First-principles data

Within r2SCAN+rVV10, NaTlTcCl₆ [P3̄1c] is found to have an EFG V_zz (Na) of 0.37 ×10²¹ V/m², an EFG asymmetry (Na) of 0.01, a size of the Na NMR quadrupolar coupling C_Q of 0.930 MHz, a position of the highest-frequency peak in the sodium NQR spectrum of 0.465 MHz, an EFG V_zz (Tl) of -1.42 ×10²¹ V/m² and an EFG asymmetry (Tl) of 0.06.
La₂Rh₃IrSi₄ [P4̄m2] was studied in DFT-r2SCAN, where its EFG V_zz (La) equals 4.01 ×10²¹ V/m², its EFG asymmetry (La) equals 0.31, its size of the La NMR quadrupolar coupling C_Q equals 20.0 MHz and its position of the highest-frequency peak in the lanthanum NQR spectrum equals 4.23 MHz.
Within r2SCAN+rVV10, Cs₃NbCl₇ [P4/mbm] is found to have an EFG V_zz (Nb) of 15.2 ×10²¹ V/m², an EFG asymmetry (Nb) of 0.04, a size of the Nb NMR quadrupolar coupling C_Q of 117 MHz and a position of the highest-frequency peak in the niobium NQR spectrum of 19.6 MHz.
Within DFT-r2SCAN, CaScO(BO₃) [Pnma] is found to have an EFG V_zz (Ca) of -2.53 ×10²¹ V/m², an EFG asymmetry (Ca) of 0.27, a size of the Ca NMR quadrupolar coupling C_Q of 2.50 MHz, a position of the highest-frequency peak in the calcium NQR spectrum of 0.531 MHz, an EFG V_zz (Sc) of 4.95 ×10²¹ V/m² and an EFG asymmetry (Sc) of 0.10.